compound  symmetry  method  result
Co₃(P₂O₇)₂  P1̄  HSE  computed smallest direct gap 1.86 eV
CuFeCr₄Se₄S₄  F4̄3m  r²SCAN  computed smallest direct gap 0.76 eV
BaPb₃Cl₈  I4/mmm  HSE  computed smallest direct gap 4.74 eV; computed band gap including spin-orbit coupling 3.82 eV; computed direct gap Eg,dir with spin-orbit coupling included 4.29 eV
Tl₂ScPuS₄  P2/m  HSE  computed smallest direct gap 1.73 eV
ZnWO₄  C2/c  HSE  computed smallest direct gap 5.00 eV; computed band gap including spin-orbit coupling 4.69 eV; computed direct gap Eg,dir with spin-orbit coupling included 5.00 eV
LiRaZr2F11  I4/m  r²SCAN  computed smallest direct gap 6.66 eV; computed band gap including spin-orbit coupling 6.66 eV
SrCuP₂O₇  P2₁/c  r2SCAN+U  computed smallest direct gap 2.64 eV
Li2ZrF6  P21/c  r²SCAN  computed smallest direct gap 7.09 eV